Simulation summary

With HSE06, we obtain for the (11-20) surface of Mg2Zn3S3Te2 [R3m] (6.1 Å film) a calculated band-gap energy of 3.14 eV.